DFT results

La6Al2Ge (space group P-62m) by r²SCAN => per-atom electron population of the occupied Ge(4s) states 1.3, mean energy of the filled germanium 4s states measured from the Fermi level -8.03 eV, per-atom electron population of the occupied Ge(4p) states 2.9, mean energy of the filled germanium 4p states measured from the Fermi level -1.94 eV
Y7Ru2Te2 (space group Imm2) by r²SCAN => per-atom electron population of the occupied Y(4d) states 2.0, mean energy of the filled yttrium 4d states measured from the Fermi level -1.79 eV, per-atom electron population of the occupied Ru(4d) states 7.5, mean energy of the filled ruthenium 4d states measured from the Fermi level -1.84 eV, per-atom electron population of the occupied Te(5s) states 1.6, mean energy of the filled tellurium 5s states measured from the Fermi level -12.28 eV
K2ZnGeTe4 (space group I-42m) by r²SCAN+rVV10 => per-atom electron population of the occupied K(3p) states 6.0, occupied K 3p band centre relative to the VBM -13.91 eV, per-atom electron population of the occupied Zn(3d) states 10, occupied Zn 3d band centre relative to the VBM -6.50 eV, per-atom electron population of the occupied Ge(4s) states 1.4, occupied Ge 4s band centre relative to the VBM -8.95 eV
K3RuO4F (space group I4/mcm) by r²SCAN => per-atom electron population of the occupied K(3p) states 6.0, occupied K 3p band centre relative to the VBM -12.84 eV, per-atom electron population of the occupied Ru(4d) states 5.4, occupied Ru 4d band centre relative to the VBM -5.79 eV, per-atom electron population of the occupied O(2p) states 4.8, occupied O 2p band centre relative to the VBM -3.74 eV
MgHfCoRh (space group P4mm) by r²SCAN => per-atom electron population of the occupied Hf(5d) states 3.1, mean energy of the filled hafnium 5d states measured from the Fermi level -2.81 eV, per-atom electron population of the occupied Co(3d) states 7.9, mean energy of the filled cobalt 3d states measured from the Fermi level -1.91 eV, per-atom electron population of the occupied Rh(4d) states 8.5, mean energy of the filled rhodium 4d states measured from the Fermi level -2.81 eV
FrSr(BH4)3 (space group P21212) by r²SCAN => per-atom electron population of the occupied B(2p) states 2.9, occupied B 2p band centre relative to the VBM -0.82 eV, per-atom electron population of the occupied H(1s) states 1.0, occupied H 1s band centre relative to the VBM -2.01 eV
MnSnF6 (space group R-3) by r²SCAN+U => per-atom electron population of the occupied Mn(3d) states 5.1, occupied Mn 3d band centre relative to the VBM -1.51 eV, per-atom electron population of the occupied Sn(5s) states 0.5, occupied Sn 5s band centre relative to the VBM -8.22 eV, per-atom electron population of the occupied Sn(5p) states 0.6, occupied Sn 5p band centre relative to the VBM -5.77 eV
Zr3Rh2Au3 (space group P-62m) by r²SCAN => per-atom electron population of the occupied Zr(4d) states 3.0, mean energy of the filled zirconium 4d states measured from the Fermi level -2.75 eV, per-atom electron population of the occupied Rh(4d) states 8.3, mean energy of the filled rhodium 4d states measured from the Fermi level -3.02 eV, per-atom electron population of the occupied Au(5d) states 9.6, mean energy of the filled gold 5d states measured from the Fermi level -4.94 eV
CsInPu2Cl8 (space group P2/m) by r²SCAN+U => per-atom electron population of the occupied Pu(5f) states 5.2, occupied Pu 5f band centre relative to the VBM -0.49 eV, per-atom electron population of the occupied Cl(3p) states 5.4, occupied Cl 3p band centre relative to the VBM -2.53 eV
C11H9N5S (space group P-1) by r²SCAN+rVV10 => per-atom electron population of the occupied C(2p) states 2.6, occupied C 2p band centre relative to the VBM -5.64 eV, per-atom electron population of the occupied H(1s) states 0.6, occupied H 1s band centre relative to the VBM -6.42 eV, per-atom electron population of the occupied N(2p) states 3.3, occupied N 2p band centre relative to the VBM -5.25 eV
SrCa3Ti4O12 (space group Pm) by r²SCAN => per-atom electron population of the occupied Ti(3d) states 2.0, occupied Ti 3d band centre relative to the VBM -3.08 eV, per-atom electron population of the occupied O(2p) states 5.1, occupied O 2p band centre relative to the VBM -2.03 eV
Rb2AuF (space group Pnma) by r²SCAN+rVV10 => per-atom electron population of the occupied Rb(4p) states 6.0, occupied Rb 4p band centre relative to the VBM -9.75 eV, per-atom electron population of the occupied Au(5d) states 10, occupied Au 5d band centre relative to the VBM -1.29 eV, per-atom electron population of the occupied F(2p) states 5.9, occupied F 2p band centre relative to the VBM -2.41 eV
La2HfIn9 (space group P4/mmm) by r²SCAN => per-atom electron population of the occupied In(5s) states 1.1, mean energy of the filled indium 5s states measured from the Fermi level -5.33 eV, per-atom electron population of the occupied In(5p) states 1.9, mean energy of the filled indium 5p states measured from the Fermi level -2.98 eV
C6H15ClN4O2 (space group P1) by r²SCAN+rVV10 => per-atom electron population of the occupied N(2p) states 4.0, occupied N 2p band centre relative to the VBM -5.50 eV, per-atom electron population of the occupied Cl(3p) states 5.7, occupied Cl 3p band centre relative to the VBM -0.52 eV
CsYW2O8 (space group P-3m1) by r²SCAN => per-atom electron population of the occupied Cs(5p) states 6.0, occupied Cs 5p band centre relative to the VBM -5.39 eV, per-atom electron population of the occupied Y(4d) states 1.1, occupied Y 4d band centre relative to the VBM -2.55 eV, per-atom electron population of the occupied W(5d) states 3.2, occupied W 5d band centre relative to the VBM -3.13 eV
YPdPtIn (space group P-3m1) by r²SCAN => per-atom electron population of the occupied Y(4d) states 1.9, mean energy of the filled yttrium 4d states measured from the Fermi level -2.67 eV, per-atom electron population of the occupied Pd(4d) states 9.3, mean energy of the filled palladium 4d states measured from the Fermi level -3.12 eV, per-atom electron population of the occupied Pt(5d) states 9.0, mean energy of the filled platinum 5d states measured from the Fermi level -3.27 eV
ScTiTa2C4 (space group P2/m) by r²SCAN => per-atom electron population of the occupied Sc(3d) states 1.9, per-atom electron population of the occupied Ti(3d) states 2.7, mean energy of the filled titanium 3d states measured from the Fermi level -3.42 eV, per-atom electron population of the occupied Ta(5d) states 3.6, per-atom electron population of the occupied C(2p) states 3.4, mean energy of the filled carbon 2p states measured from the Fermi level -3.70 eV
Fr5AuH4 (space group Immm) by r²SCAN+rVV10 => per-atom electron population of the occupied Au(5d) states 9.9, occupied Au 5d band centre relative to the VBM -2.57 eV, per-atom electron population of the occupied H(1s) states 1.6, occupied H 1s band centre relative to the VBM -0.67 eV
EuV2PoO8 (space group I-4m2) by r²SCAN => per-atom electron population of the occupied Po(6p) states 1.5, occupied Po 6p band centre relative to the VBM -7.53 eV, per-atom electron population of the occupied O(2p) states 4.8, occupied O 2p band centre relative to the VBM -5.04 eV
La3Pt4In2Ge2 (space group P-3m1) by r²SCAN => per-atom electron population of the occupied La(5d) states 2.0, mean energy of the filled lanthanum 5d states measured from the Fermi level -2.67 eV, per-atom electron population of the occupied La(4f) states 0.2, mean energy of the filled lanthanum 4f states measured from the Fermi level -1.95 eV, per-atom electron population of the occupied Pt(5d) states 9.0, mean energy of the filled platinum 5d states measured from the Fermi level -3.21 eV
Na2PdO3 (space group C2/m) by r²SCAN => per-atom electron population of the occupied Pd(4d) states 7.9, occupied Pd 4d band centre relative to the VBM -3.66 eV, per-atom electron population of the occupied O(2p) states 5.0, occupied O 2p band centre relative to the VBM -2.62 eV
FeNiIr2 (space group I4/mmm) by r²SCAN => per-atom electron population of the occupied Fe(3d) states 6.5, mean energy of the filled iron 3d states measured from the Fermi level -3.62 eV, per-atom electron population of the occupied Ni(3d) states 8.7, mean energy of the filled nickel 3d states measured from the Fermi level -2.38 eV, per-atom electron population of the occupied Ir(5d) states 8.0, mean energy of the filled iridium 5d states measured from the Fermi level -3.43 eV
V2Pd5Au (space group Pbam) by r²SCAN => per-atom electron population of the occupied V(3d) states 3.7, mean energy of the filled vanadium 3d states measured from the Fermi level -1.89 eV, per-atom electron population of the occupied Pd(4d) states 9.3, mean energy of the filled palladium 4d states measured from the Fermi level -3.14 eV, per-atom electron population of the occupied Au(5d) states 9.6, mean energy of the filled gold 5d states measured from the Fermi level -4.95 eV
Sr4AuBi2 (space group R-3m) by r²SCAN+rVV10 => per-atom electron population of the occupied Au(5d) states 9.9, mean energy of the filled gold 5d states measured from the Fermi level -4.88 eV, per-atom electron population of the occupied Bi(6s) states 1.8, mean energy of the filled bismuth 6s states measured from the Fermi level -11.20 eV, per-atom electron population of the occupied Bi(6p) states 4.8, mean energy of the filled bismuth 6p states measured from the Fermi level -2.55 eV
K3Ce2YS6 (space group C2/m) by r²SCAN+rVV10 => per-atom electron population of the occupied K(3p) states 6.0, occupied K 3p band centre relative to the VBM -14.54 eV, per-atom electron population of the occupied Ce(5d) states 1.7, per-atom electron population of the occupied Ce(4f) states 1.2, occupied Ce 4f band centre relative to the VBM -0.34 eV, per-atom electron population of the occupied Y(4d) states 1.7
AcGeSbO6 (space group P-31c) by r²SCAN => per-atom electron population of the occupied Ac(6d) states 0.9, occupied Ac 6d band centre relative to the VBM -2.33 eV, per-atom electron population of the occupied Ac(5f) states 0.4, occupied Ac 5f band centre relative to the VBM -1.77 eV, per-atom electron population of the occupied Ge(4s) states 0.6, occupied Ge 4s band centre relative to the VBM -6.83 eV
BaSrMgSbAs (space group Cmc21) by r²SCAN+rVV10 => per-atom electron population of the occupied Ba(5p) states 6.0, occupied Ba 5p band centre relative to the VBM -13.29 eV, per-atom electron population of the occupied Sb(5s) states 1.8, occupied Sb 5s band centre relative to the VBM -8.27 eV, per-atom electron population of the occupied Sb(5p) states 4.9, occupied Sb 5p band centre relative to the VBM -1.39 eV
Ag2In2Bi (space group P4/mbm) by r²SCAN => per-atom electron population of the occupied Bi(6s) states 1.9, mean energy of the filled bismuth 6s states measured from the Fermi level -10.74 eV, per-atom electron population of the occupied Bi(6p) states 3.1, mean energy of the filled bismuth 6p states measured from the Fermi level -2.89 eV
Cu6FeTiSe8 (space group P-42m) by r²SCAN => per-atom electron population of the occupied Se(4p) states 4.7, mean energy of the filled selenium 4p states measured from the Fermi level -3.13 eV
α-Zr(SO4)2 by r²SCAN => per-atom electron population of the occupied Zr(4d) states 1.7, occupied Zr 4d band centre relative to the VBM -5.08 eV, per-atom electron population of the occupied S(3p) states 1.2, occupied S 3p band centre relative to the VBM -6.45 eV, per-atom electron population of the occupied O(2p) states 4.9, occupied O 2p band centre relative to the VBM -3.11 eV
Ti5Co6Pd (space group Cmmm) by r²SCAN => per-atom electron population of the occupied Ti(3d) states 3.0, mean energy of the filled titanium 3d states measured from the Fermi level -2.32 eV, per-atom electron population of the occupied Co(3d) states 7.8, mean energy of the filled cobalt 3d states measured from the Fermi level -2.48 eV, per-atom electron population of the occupied Pd(4d) states 9.3, mean energy of the filled palladium 4d states measured from the Fermi level -3.63 eV
KTbS2 (space group R-3m) by r²SCAN+rVV10 => per-atom electron population of the occupied K(3p) states 6.0, occupied K 3p band centre relative to the VBM -12.71 eV, per-atom electron population of the occupied Tb(5d) states 1.8, per-atom electron population of the occupied S(3p) states 4.9, occupied S 3p band centre relative to the VBM -1.44 eV